Calculated properties

| Formula | Symmetry | Method | Result | measured |
|---|---|---|---|---|
| Pt₉Mn₂Sb | P4/mmm | DFT-r2SCAN | ρ_calc 17.71 g/cm3; E_hull (compound itself excluded from the hull) 32 meV per atom; cohesive energy of the solid 5.42 eV atom⁻¹; density of states at the Fermi energy 0.71 per eV per atom | - |
| ZnHPO4·H2O | P1 | r2SCAN+rVV10 | ρ_calc 3.30 g/cm3; E_hull (compound itself excluded from the hull) 30 meV per atom; cohesive energy of the solid 4.34 eV atom⁻¹ | - |
| Al₅Cu₅Sc₂ | P6̄m2 | DFT-r2SCAN | ρ_calc 5.03 g/cm3; E_hull (compound itself excluded from the hull) 81 meV per atom; cohesive energy of the solid 4.13 eV atom⁻¹; density of states at the Fermi energy 0.52 per eV per atom | - |
| PdMg₄La | Cmcm | DFT-r2SCAN | ρ_calc 3.95 g/cm3; E_hull (compound itself excluded from the hull) 42 meV per atom; cohesive energy of the solid 2.82 eV atom⁻¹; density of states at the Fermi energy 0.75 per eV per atom | - |
| Ga₅Co₆Cr | Cmmm | DFT-r2SCAN | ρ_calc 8.96 g/cm3; E_hull (compound itself excluded from the hull) 20 meV per atom; cohesive energy of the solid 3.97 eV atom⁻¹; density of states at the Fermi energy 0.41 per eV per atom | - |
| YAl3C3 | P63/mmc | DFT-r2SCAN | ρ_calc 3.91 g/cm3; E_hull (compound itself excluded from the hull) -79 meV per atom; cohesive energy of the solid 5.82 eV atom⁻¹ | - |
| Mo₇Nb₉ | Pm3̄m | DFT-r2SCAN | ρ_calc 9.30 g/cm3; E_hull (compound itself excluded from the hull) 11 meV per atom; cohesive energy of the solid 6.19 eV atom⁻¹; density of states at the Fermi energy 0.61 per eV per atom | - |
| CuIr₂Sr₂Si₃ | Amm2 | DFT-r2SCAN | ρ_calc 7.77 g/cm3; E_hull (compound itself excluded from the hull) 33 meV per atom; cohesive energy of the solid 5.18 eV atom⁻¹; density of states at the Fermi energy 0.42 per eV per atom | - |
| Al₂Y₄O | I4/mmm | DFT-r2SCAN | ρ_calc 4.19 g/cm3; E_hull (compound itself excluded from the hull) 81 meV per atom; cohesive energy of the solid 4.91 eV atom⁻¹; density of states at the Fermi energy 0.33 per eV per atom | - |
| Hf₃O₃N₂ | Cmcm | r2SCAN+rVV10 | ρ_calc 9.16 g/cm3; E_hull (compound itself excluded from the hull) 28 meV per atom; cohesive energy of the solid 7.78 eV atom⁻¹ | - |
| NiW₂P₃ | C2/m | DFT-r2SCAN | ρ_calc 10.26 g/cm3; E_hull (compound itself excluded from the hull) 45 meV per atom; cohesive energy of the solid 5.56 eV atom⁻¹; density of states at the Fermi energy 0.37 per eV per atom | - |
| Hf3CN2 | Immm | DFT-r2SCAN | ρ_calc 13.38 g/cm3; E_hull (compound itself excluded from the hull) 2 meV per atom; cohesive energy of the solid 7.73 eV atom⁻¹; density of states at the Fermi energy 0.25 per eV per atom | - |
| Tl₂Au₃Te₂ | I2₁3 | r2SCAN+rVV10 | ρ_calc 10.73 g/cm3; E_hull (compound itself excluded from the hull) 25 meV per atom; cohesive energy of the solid 3.18 eV atom⁻¹; density of states at the Fermi energy 0.24 per eV per atom | - |
| V₃Bi₂Ca₃O₁₄ | P1̄ | DFT-r2SCAN | ρ_calc 5.07 g/cm3; E_hull (compound itself excluded from the hull) 71 meV per atom; cohesive energy of the solid 5.45 eV atom⁻¹; density of states at the Fermi energy 0.21 per eV per atom | - |
| KBBF | R32 | r2SCAN+rVV10 | ρ_calc 2.53 g/cm3; E_hull (compound itself excluded from the hull) -22 meV per atom; cohesive energy of the solid 5.89 eV atom⁻¹ | density 2.4 g/cm³ (single crystal) |
| CaLuHg6 | P-6m2 | DFT-r2SCAN | ρ_calc 12.57 g/cm3; E_hull (compound itself excluded from the hull) 5 meV per atom; cohesive energy of the solid 1.52 eV atom⁻¹; density of states at the Fermi energy 0.48 per eV per atom | - |